Simulation summary

At the rigid-ion Morse (force field) level, Zn5MnO6 (No. 156) (-1.5% uniaxial strain parallel to [11-20]) shows a cell volume per atom of 11.9 Å³ per atom.
According to DFT (PBE), TiWSi4 (Amm2) (-3.6% biaxial strain in the (001) plane) has a cell volume per atom of 13.8 Å³ per atom.
According to DFT (PBE), Na7LiB4O10 (P1) (-1% biaxial strain in the (001) plane) has a cell volume per atom of 11.4 Å³ per atom.
At the DFT (PBEsol) level, Sn8AgAu (No. 21) ((001) plane strained biaxially by -1.5%) shows a cell volume per atom of 24.6 Å³ per atom.